Q: What does r²SCAN give for barium perrhenate (BaRe$_{2}$O$_{8}$) in Fddd (remark: without LO-TO splitting)?
A: The highest-frequency Γ mode without LO–TO splitting is 1010 1/cm.

Q: What does Boltzmann equation in r2SCAN+U give for Cu$_{2}$Ta$_{4}$O$_{11}$ in C2/c (temperature: 300)?
A: The r2SCAN+U direction-averaged lattice thermal conductivity κ$_{L}$ at 300 K is 2.17 W/m-K, the κ$_{lat}$ along the lowest-conductivity axis (T = 300 K, BTE, r²SCAN+U) is 1.73 W/m-K, the κ$_{L}$,max/κ$_{L}$,min at 300 K from the r²SCAN+U phonon BTE is 1.66, the mean phonon Γ/ω (r2SCAN+U, 300 K) is 3.3 % and the κ$_{C}$/(κ$_{P}$ + κ$_{C}$) at T = 300 K (r2SCAN+U phonon BTE) is 30.00 %.

Task: estimate the r²SCAN result for the BiTa$_{3}$O$_{9}$(0 1 1) surface in Pc.
Answer: γ$_{surf}$ 0.97 J m⁻²

Q: What does PBEsol, with independent particles give for Sc$_{4}$MgHfOs$_{4}$ in P4/m (gap: HSE06, wavelength: 365, period: 100, width: 30, height: 150)?
A: The film refractive index at 365 nm is 3.34 and the film extinction coefficient at 365 nm is 3.02.

Q: What does PBE0 give for TlEr2TaW2O12 in C2/c?
A: The volume is 20.3 Å³/atom.

Q: What does HSE give for Mg$_{2}$W$_{3}$O$_{8}$ in P6$_{3}$mc?
A: The calculated bandgap energy is 3.08 eV.

Task: estimate the r²SCAN result for BaRhSiH in P4/nmm.
Answer: modulus of rigidity (G) 35 GPa and Young's modulus (Y) 89 GPa

Task: estimate the r2SCAN+rVV10, for the best-conducting or the mean polarisation result for YMnTe4 in P4/nmm.
Answer: lowest plasmon energy (best-conducting or mean polarization) 2.08 eV

Q: What does r²SCAN give for Pb$_{5}$Te in Imm2?
A: The net magnetic moment μ is 0.00 μB per atom.

Q: What does Eliashberg theory (on r2SCAN's linear response, with PBEsol's spin-orbit correction) give for In$_{3}$GeTe$_{4}$ in R-3m (spin-orbit: if heavy)?
A: The ξ$_{0}$ (clean limit, r2SCAN + any SOC correction) is 49 nm, the relative width of the superconducting gap distribution on the Fermi surface in r2SCAN, with any spin-orbit coupling correction is 19 % and the λ × mean-squared phonon energy from r2SCAN (SOC correction included, if any) is 89 meV².

Q: What does r2SCANh give for MgTiMoO$_{6}$ in P2$_{1}$2$_{1}$2?
A: The calculated direct band gap is 3.56 eV and the ρ is 4.54 g/cm^3.

Task: estimate the r²SCAN result for zinc metagermanate ilmenite.
Answer: ε$_{∞}$ (r2SCAN) 4.01

Q: What does r²SCAN give for LiAgCdSnSe$_{4}$ in Pc (temperature: 300)?
A: The largest eigenvalue of κ$_{lat}$ (r2SCAN, phonon BTE, T = 300 K) is 1.33 W/m-K, the directionally averaged lattice thermal conductivity κ$_{l}$ at 300 K for a monoisotopic composition (Peierls–Boltzmann equation, r2SCAN) is 1.22 W/m-K, the r2SCAN four-phonon scattering fraction for heat-carrying modes at 300 K is 28 %, the r2SCAN BTE mean free path Λ$_{50}$ at 50% thermal conductivity accumulation at 300 K is 78.2 nm, the phononic thermal conductivity κ$_{ph}$ parallel to the crystallographic a axis at 300 K from the BTE at the r2SCAN level is 1.24 W/m-K and the lattice thermal cond. κ$_{latt}$ ∥ b (T = 300 K, r2SCAN, Boltzmann eq.) is 1.07 W/m-K.

Q: What does DD-RSH-CAM with spin-orbit coupling give for rubidium tantalate (RbTaO$_{3}$) in R3m?
A: The calculated DD-RSH-CAM E$_{g}$(min. direct) − E$_{g}$(fundamental) is 0.58 eV.

Q: What does r²SCAN give for CaBi$_{2}$O$_{6}$ in P-31m?
A: The ε$_{∞}$ (r2SCAN) is 4.28.

Task: estimate the r²SCAN result for MgZn2-type Tc2Tm.
Answer: volume 17.8 Å³/atom

Q: What does HSE give for Ir$_{3}$Ga$_{4}$Al in P-4n2?
A: The calculated bandgap energy is 0.00 eV.

Task: estimate the r2SCAN+U result for KBaFeWO$_{5}$F in Imm2.
Answer: net magnetic moment μ 0.00 μB per atom

Task: estimate the r²SCAN result for ScI3 in R-3c.
Answer: incompressibility 21 GPa

Task: estimate the r²SCAN result for La$_{2}$YTa$_{3}$O$_{12}$ in C2/c.
Answer: volume 13.3 Å³/atom

Task: estimate the HSE result for FeRuSi3 in P21/c.
Answer: calculated direct band gap 1.22 eV

Q: What does r²SCAN give for Fe$_{8}$Sn in R-3?
A: The maximum on-site magnetic moment is 2.80 Bohr magnetons, the magnetization is 2.14 T, the magnitude of the spin polarization at the Fermi level is 32 % and the lowest energy among non-FM spin configurations, referenced to FM is 258 meV per magnetic atom.

Task: estimate the derived from AMSET without the carriers' screening of phonons (r2SCAN's bands fitted to HSE06's, with spin-orbit coupling), and from the phonons' Boltzmann equation (r2SCAN) result for AgCu$_{2}$TaTe$_{4}$ in P-42m (temperature: 300).
Answer: ZT_max (n-type, T = 600 K, κ$_{ph}$ scaled from 300 K) 0.65

Task: estimate the r²SCAN result for Y$_{3}$InC$_{2}$ in Cmcm.
Answer: volume 21.9 Å³/atom